Simulation summary

According to ωB97M-V/SMD//B3LYP-D4, HF-promoted Si–N hydrolysis of the silicon nitride model cluster Si(NH2)2F-NHSiH3 in water (3 further explicit waters, etchant at 1 mol/L, associative path) (remark: this method missed its lab check; ωB97M-V's Si-N barriers are far below those from measured etch rates) has a gas-phase electronic energy component of the Gibbs free energy of activation at 25 °C of -16.7 kJ/mol, an implicit-solvent correction to the activation free energy at 25 °C of -27.9 kJ/mol, a ΔZPE‡ at 25 °C of 17.5 kJ/mol, a ΔH_therm contribution to ΔG‡(25 °C) of -1.3 kJ/mol and a −TΔS contribution to ΔG‡ at 25 °C of 57.3 kJ/mol.
At the ωB97M-V/SMD//B3LYP-D4 level, the aqueous cleavage of the Si-N bond of Si(OH)2F-NHSiH3 (a cluster model of silicon nitride) by water (3 further explicit waters, in pure water, associative path) (remark: this method missed its lab check; ωB97M-V's Si-N barriers are far below those from measured etch rates) shows a gas-phase electronic energy component of the Gibbs free energy of activation at 25 °C of -3.5 kJ/mol, an implicit-solvent correction to the activation free energy at 25 °C of 2.1 kJ/mol, a ΔZPE‡ at 25 °C of 8.8 kJ/mol, a ΔH_therm contribution to ΔG‡(25 °C) of -6.8 kJ/mol and a −TΔS contribution to ΔG‡ at 25 °C of 58.8 kJ/mol.